First-principles data

At the r²SCAN level, LaAg2InO4 (P-3) (spin polarization neglected) shows a volumetric mass density of 6.81 g/cm³ and a cohesive energy of the solid of 4.69 eV/atom.